Computed values

## La4As2SbP (space group P4/mmm, #123)
MS-B86bl results
remark: doubtful: it includes the strain energy of another functional's geometry
energy of mixing ΔE_mix (reference states: La2AsSb and La2AsP, both in space group P4/mmm): 24.29 meV atom⁻¹